First-principles data

Compound & Space group & Functional & Result \\
\hline
Au$_{3}$FeTi$_{4}$ & P4/mmm, No. 123 & PBEsol & DOS near E$_{F}$ (about ±0.2 eV) 1.122 states/eV per atom \\
Pt$_{2}$S$_{3}$Se$_{5}$Zr$_{2}$ & Pm, No. 6 & r2SCAN+rVV10 & ⟨d$_{NN}$⟩ (Zr site, 6-fold coordination) 2.648 Å \\